DFT results

HSE06 ΔSCF on r2SCAN+rVV10 geometries run on bare, unpassivated (-111) surface of the monoclinic polymorph of HfO₂, C atom (bonded to 3 H and N; C-N 1.48 Å) of intact adsorbed SiMe3(NMe2), adsorbed at an areal density of 0.76/nm² (remark: its lab check passed, but had no case like this) finished: core-level C 1s binding energy (from the vacuum level of the adsorbate-free surface, calibrated to one measured line) = 291.06 eV